Calculated properties

1. Sn<sub>6</sub>C<sub>5</sub>Ge in P3m1, no. 156: LDA a 3.587 angstrom, cell length c 18.49 angstrom, crystallographic density D<sub>x</sub> 6.807 g cm⁻³, nearest-neighbor distance averaged over all atoms 2.205 angstrom, shortest C nearest-neighbour distance 2.167 angstrom, longest C–X distance (X = first-shell neighbor) 2.189 angstrom
2. MoSTe in R3m, no. 160, pressurized to 1 GPa: PBE (remark: doubtful: the gap is so narrow that the bands may be inverted) m<sub>h</sub>* (harmonic average over directions) 0.808 m₀
3. Zn2Al5 in C2/m: LDA theoretical bandgap energy 0.00 eV
4. MnPtPdNi in Pmmm, no. 47, +3.6% shear deformation between [001] and [100]: PBEsol nearest-neighbor distance averaged over all atoms 2.596 angstrom, shortest Pd nearest-neighbour distance 2.596 angstrom, longest Pd–X distance (X = first-shell neighbor) 2.691 angstrom